Computed values

We ran r²SCAN on a Ga-on-Si substitution paired with a Mg-on-Si substitution in 4H-carborundum (P6₃mc) (4H host, defect with charge -1 and Cs point-group symmetry) (remark: the ground state's spin is unsure) and found that its mean distance from Mg to 4 C neighbours (for the defect's Mg) is 2.097 Å and its net spin moment is 2 μB.